{"formula": "LiH2N", "sg": "C2/c", "case": "sheet, 3 layers", "xc": "HISS", "calculated smallest valence-to-conduction band gap at the same k-point [eV]": 4.794, "directionally averaged hole effective mass (harmonic mean) [m0]": 1.017}
{"formula": "AuH2Li(11-20)", "sg": "No. 166", "case": "7.8 Å thin film", "xc": "optB86b-vdW", "remark": "doubtful: the k-points may have missed a band edge, or a crossing of bands", "calculated smallest valence-to-conduction band gap at the same k-point [eV]": 1.717}
{"formula": "CdHgOSe(100)", "sg": "No. 29", "case": "13.4 Å thin film", "xc": "r2SCAN+rVV10", "calculated smallest valence-to-conduction band gap at the same k-point [eV]": 0.569}
{"formula": "MgCdZn2Te4", "sg": "P3m1", "case": "(11-20) surface, 4.4 Å film", "xc": "r2SCAN+rVV10", "calculated smallest valence-to-conduction band gap at the same k-point [eV]": 3.032}